First-principles data

Ru(0001)-p(2×2)-O (θ = 1/4, hcp sites), O atom (bonded to C) of intact adsorbed CO2, θ = 0.99 nm⁻² by r²SCAN ΔSCF on r²SCAN+rVV10 geometries (remark: not checked against measurements) -> O 1s binding energy shift relative to O bonded to C in gas-phase CO2 (work function of the adsorbate-free surface added) -2.04 eV, initial-state O 1s chemical shift referenced to C-bonded O in the free CO2 molecule, after adding the surface's pre-adsorption work function 0.99 eV, final-state contribution to the O 1s core-level shift relative to O bonded to C in gas-phase CO2, with the work function of the adsorbate-free surface added -3.03 eV